{"compound": "PbCaTi2O6", "space_group": "P4/mmm", "method": "HSE06 hybrid DFT", "calculated min. direct gap [eV]": 3.395}
{"compound": "PdPtFeCr", "space_group": "Pmm2, no. 25", "method": "DFT (PBEsol)", "calculated bandgap energy [eV]": 0.00}
{"compound": "HfAl2BaO6", "space_group": "P4/mmm, no. 123", "system": "at 7.5 GPa", "method": "HSE06@PBE", "calculated bandgap energy [eV]": 3.86}
{"compound": "Li2SiO3", "space_group": "Cmc21", "system": "-3.6% biaxial strain in the (001) plane", "method": "r2SCAN meta-GGA", "maximum distance from O to its first-shell neighbors [angstrom]": 1.684, "relative change in the (001) interplanar spacing [%]": 2.549}
{"compound": "Ti3SrBa2O9", "space_group": "Pmm2, no. 25", "method": "SevenNet-0 (machine-learned potential)", "lowest zone-center optical phonon frequency (negative if imaginary) [cm⁻¹]": -39.01}
{"compound": "FeSrBaH6", "space_group": "F-43m, no. 216", "system": "cell parameters taken from BaCaFeH6", "method": "DFT (PBEsol)", "calculated bandgap energy [eV]": 1.05}
{"compound": "SnSi5C4Ge2", "space_group": "P3m1, no. 156", "method": "DFT (PBEsol)", "lattice parameter a [angstrom]": 3.348, "lattice parameter c [angstrom]": 17.60, "mass per unit volume [g/cm³]": 4.399, "⟨d_NN⟩ [angstrom]": 2.030}
{"compound": "InScY2N4", "space_group": "C2/m, no. 12", "system": "(100) biaxial strain, ε = +1%", "method": "DFT (PBE)", "lattice parameter a [angstrom]": 10.99, "lattice parameter b [angstrom]": 3.416, "lattice parameter c [angstrom]": 5.930, "mass per unit volume [g/cm³]": 5.959, "⟨d_NN⟩ [angstrom]": 2.357, "min. N–1NN distance [angstrom]": 2.334}